With ωB97M-V/SMD//B3LYP-D4 with no outer waters, we obtain for [CeF(H₂O)₇]²⁺ in aqueous solution (distorted dodecahedral, doublet) an IAO-derived charge on the cerium atom of 1.49 e, a fluorine ligand partial charge from intrinsic atomic orbital analysis of -0.57 e, a ⟨q$_{IAO}$⟩ of the H₂O ligands of 0.16 e, a highest IAO charge on any H atom of 0.429 e and a spin population ρ$_s$(Ce) of 1.01.

Calculations on the aqueous [Ce(NO$_3$)(H$_2$O)$_8$]²⁺ ion (capped square antiprismatic, doublet, ligand bound by 1 O; ligand, in any protonation state: nitrate) with ωB97M-V/SMD//B3LYP-D4 with no outer waters yield an IAO-derived charge on the cerium atom of 1.50 e, a sum of IAO partial charges over the atoms of the NO$_3$ ligand of -0.75 e, a ⟨q$_{IAO}$⟩ of the H₂O ligands of 0.16 e, a highest IAO charge on any H atom of 0.428 e and a spin population ρ$_s$(Ce) of 1.01.

Calculations on the aqueous [Ce(NH$_3$)(OH)(H$_2$O)$_6$]²⁺ ion (distorted square antiprismatic, doublet) with ωB97M-V/SMD//B3LYP-D4 with no outer waters yield an IAO-derived charge on the cerium atom of 1.39 e, an intrinsic atomic orbital charge on the ammonia ligand of 0.20 e, a ⟨q$_{IAO}$⟩ of the H₂O ligands of 0.15 e, an IAO charge on the hydroxide ligand of -0.46 e, a highest IAO charge on any H atom of 0.428 e and a spin population ρ$_s$(Ce) of 1.01.

Calculations on aqueous [CeF2(OH)(H2O)2] (distorted trigonal bipyramidal, doublet) with ωB97M-V/SMD//B3LYP-D4 with no outer waters yield an IAO-derived charge on the cerium atom of 1.51 e, a ⟨q$_{IAO}$⟩ of the F ligands of -0.62 e, a ⟨q$_{IAO}$⟩ of the H₂O ligands of 0.14 e, an IAO charge on the hydroxide ligand of -0.55 e, a highest IAO charge on any H atom of 0.428 e and a spin population ρ$_s$(Ce) of 1.01.

With ωB97M-V/SMD//B3LYP-D4 with no outer waters, we obtain for aqueous [CeF4(OH)(H2O)]²⁻ (octahedral, doublet) an IAO-derived charge on the cerium atom of 1.24 e, a ⟨q$_{IAO}$⟩ of the F ligands of -0.68 e, an aqua ligand charge (IAO) of 0.11 e, an IAO charge on the hydroxide ligand of -0.62 e, a highest IAO charge on any H atom of 0.421 e and a spin population ρ$_s$(Ce) of 1.02.

With ωB97M-V/SMD//B3LYP-D4 with no outer waters, we obtain for aqueous [Ce(C3H3O4)(H2O)7]²⁺ (capped square antiprismatic, doublet, ligand bound by 2 carboxyl O, protonated at carboxyl O; ligand, in any protonation state: malonate) an IAO-derived charge on the cerium atom of 1.49 e, an intrinsic atomic orbital charge on the malonate ligand of -0.65 e, a ⟨q$_{IAO}$⟩ of the H₂O ligands of 0.17 e, a highest IAO charge on any H atom of 0.429 e and a spin population ρ$_s$(Ce) of 1.01.

With ωB97M-V/SMD//B3LYP-D4 with no outer waters, we obtain for the triply charged cation [CeF(H₂O)₇]³⁺ in water (square antiprism, S = 0) an IAO-derived charge on the cerium atom of 1.58 e, a fluorine ligand partial charge from intrinsic atomic orbital analysis of -0.34 e, a ⟨q$_{IAO}$⟩ of the H₂O ligands of 0.25 e and a highest IAO charge on any H atom of 0.445 e.